Calculated properties

Crystal, Space group, System, Method, Remark, Substitution energy [eV]
intermetallic ZrAgCu4, F-43m, "tungsten on the zirconium site (W_{Zr}), sublattice concentration 1/4", PET-OMAD-S (machine-learned potential), -, 3.19
Zr2CN, R-3m, "silicon on the carbon site (Si_{C}), sublattice concentration 1/8", r²SCAN+SOC, doubtful: it includes the strain energy of another functional's geometry, 3.53